crystal & system & functional & remark & quadrupole coupling C_Q of ¹¹⁵In [MHz] \\
\hline
a-InGaZnO$_4$ (low density, 5.24 g/cc) & In atom (bonded to 5 O; 3.80 Å from the defect) at an O vacancy (charge 0; the missing O was bonded to 2 In, 1 Ga and 1 Zn; nearest metals Ga at 1.6 Å, Zn at 1.7 Å, In at 2.5 Å, In at 3.2 Å and Ga at 3.8 Å) & HSE06 on r2SCAN geometries & such values missed their lab check, which had only other elements; a learned potential made the glass & 230 \\